Calculated properties

Calculations on orthorhombic gold tin bismuth antimonide Au6Sn2BiSb3 in Amm2, No. 38 with DFT (PBEsol) yield a longitudinal acoustic velocity (polycrystalline average) of 3.119 km s⁻¹, an aggregate shear-wave velocity V_S of 1.298 km s⁻¹ and a θ_D from the mean sound velocity of 153.6 K. Calculations on ThCr2Si2-type SrRh2As2(100) surface (4.0 Å slab) with r2SCAN meta-GGA yield an E_vac − E_F of 4.6 eV. With HSE06 hybrid DFT, we obtain for orthorhombic intermetallic PtNi5Al6(010) surface in Cmmm, No. 65 (6.2 Å slab) an electronic DOS in a window of about ±0.2 eV centered on the Fermi energy of 0.317 states/eV per atom. With optB88-vdW, we obtain for a neutral In interstitial in monoclinic intermetallic CuIn2Bi2 in C2/c, No. 15 (30-atom supercell, referenced to the pure elements) (remark: doubtful: it includes the strain energy of another functional's geometry) a defect formation enthalpy ΔH_f of 1.4 eV. Calculations on tetragonal intermetallic BaCa2Mg(110) surface in P4/mmm, No. 123 (8.3 Å slab) with DFT (PBEsol) yield an electronic DOS in a window of about ±0.2 eV centered on the Fermi energy of 1.268 states/eV per atom. Calculations on neutral Ni on the Ru site in tetragonal lanthanum nickel ruthenium germanide LaNiRuGe2 in I-4m2, No. 119 (25-atom supercell, referenced to the pure elements) with vdW-DF-C09 (remark: doubtful: it includes the strain energy of another functional's geometry) yield a defect formation enthalpy ΔH_f of -0.2 eV. Calculations on YSc2Al3N6 in P2/m with DFT (PBEsol) yield a formation energy per atom of -1.4 eV atom⁻¹. With DD-RSH-CAM, we obtain for Pd substituting for Ag (site 4 of 4) in Ag4CdGe2S7 in Cc (1 in 8) a theoretical largest energy gap near the Fermi level of 2.186 eV, a theoretical energy gap between occupied and unoccupied states of 2.186 eV, a net spin magnetic moment per cell of 1 Bohr magnetons and a highest spin magnetic moment among all atomic sites of 0.670 Bohr magnetons. With PET-MAD-S 1.6 (machine-learned potential), we obtain for CdHgZn2Se4 in Pm a VRH shear modulus G of 20.83 GPa, a Hill Young's modulus E_H of 55.24 GPa, a Γ-point frequency of the computational cell's topmost phonon branch of 215.9 cm-1, a ΔH_mix relative to HgZnSe2 (Pmn21) and CdZnSe2 (Pmn21) of -0.141 meV atom⁻¹, a Poisson's ratio (Voigt–Reuss–Hill average) of 0.326 and a longitudinal acoustic velocity (polycrystalline average) of 3.632 km s⁻¹. With SCAN+rVV10, we obtain for a sheet of LiZnCl3 an electron affinity (EA) of 2.8 eV. Calculations on As at the S position (site 3 of 8) in rhombohedral niobium tungsten sulfide NbWS4 in R3m, No. 160 (1 in every 24 substituted) with PET-OMat-S (machine-learned potential) (remark: doubtful: it includes the strain energy of another functional's geometry) yield a ΔE_sub of 2.0 eV. Calculations on monoclinic copper silicide Cu3Si in C2/m, No. 12 with rev-vdW-DF2 yield an electronic DOS in a window of about ±0.4 eV centered on the Fermi energy of 0.304 states/eV per atom. Calculations on a neutral Zn vacancy (site 3 of 3) in ZnO in R3m (24-atom cell, O-rich) with r2SCAN+D3(BJ) yield a defect formation enthalpy ΔH_f of 2.9 eV. Calculations on monoclinic yttrium scandium aluminum nitride Y3Sc2AlN6 in Cm, No. 8 with DFT (PBEsol) yield a formation energy per atom of -1.7 eV atom⁻¹. With HISS, we obtain for Ga2MnWO8 in Cmmm a theoretical largest energy gap near the Fermi level of 2.680 eV, a theoretical energy gap between occupied and unoccupied states of 2.680 eV and a highest spin magnetic moment among all atomic sites of 2.744 Bohr magnetons. Calculations on As at the Se position in tetragonal manganese iron selenide MnFe3Se4 in P-42m, No. 111 (1 in every 16 substituted) with HSE06 hybrid DFT (remark: doubtful: it includes the strain energy of another functional's geometry) yield a ΔE_sub of 2.5 eV. Calculations on Ir at the Si position in C54 TiSi2 (1 in every 24 substituted) with r2SCAN meta-GGA yield a ΔE_sub of 0.9 eV. Calculations on a (100) film of Ta5Ga3 (about 10 Å thick, with Al for the outermost Ga) with r2SCAN meta-GGA yield an electronic DOS in a window of about ±0.2 eV centered on the Fermi energy of 0.763 states/eV per atom. With WC, we obtain for tetragonal Zn2GeO4 in I41/amd, No. 141 a theoretical largest energy gap near the Fermi level of 1.421 eV and a theoretical energy gap between occupied and unoccupied states of 1.421 eV. As measured, Zn2GeO4 (R-3) has a band gap of 4.68 eV. Calculations on a (001) film of Pb2O3 (about 9 Å thick, with Sn for the outermost Pb) with HISS yield a theoretical lowest direct bandgap of 1.887 eV. Calculations on triclinic CaSb2F12 in P-1, No. 2 with rVV10 yield a V/N of 15 A^3/atom. With DFT (PBEsol), we obtain for tetragonal vanadium molybdenum nitride VMoN(100) surface in P4/nmm, No. 129 (4.3 Å slab) an electronic DOS in a window of about ±0.2 eV centered on the Fermi energy of 1.038 states/eV per atom. With vdW-DF3-opt2, we obtain for ScPd2Zn3 in P6/mmm an electronic DOS in a window of about ±0.4 eV centered on the Fermi energy of 0.553 states/eV per atom. Calculations on cubic intermetallic NbWMo2(110) surface in F-43m, No. 216 (6.7 Å slab) with HSE06 hybrid DFT yield a theoretical energy band gap of 0.0 eV.